Computed values

Sc2Ti2O7 (space group C2/m); LDA+U; cell volume per atom: 12.9 Å3/atom
InAuO (space group Cmme), -2% biaxial strain parallel to (100); PET-MAD-S 1.6 (machine-learned potential); cell volume per atom: 19.9 Å3/atom
hexagonal close-packed Al; DFT-PBEsol; unit cell dimension a: 2.840 Å; lattice parameter c: 4.670 Å; D_calc: 2.746 g/cm³; mean nearest-neighbour distance: 2.840 Å; shortest Al–X distance (X in the first shell): 2.840 Å; longest Al–neighbour distance in the first coordination sphere: 2.853 Å [expt.: Al (phase not stated): density = 2.7 g/cm³ (293 K, cubic)]
Ta2WAl9 (space group Fmmm); MACE-MPA-0 (machine-learned potential); softest optical mode frequency at q = 0 (negative if unstable): 70.82 cm^-1